First-principles data

With r2SCAN, we obtain for Mo9B5P [C2/m] (widely separated impurity pair) a shortest distance between the two P atoms of 3.799 Å.
With PBEsol, we obtain for Si7P [R-3m] (widely separated impurity pair) a shortest distance between the two P atoms of 4.458 Å.
With PBE, we obtain for Si5PC2 [P1] (middle dopant–dopant configuration) a shortest distance between the two P atoms of 3.317 Å.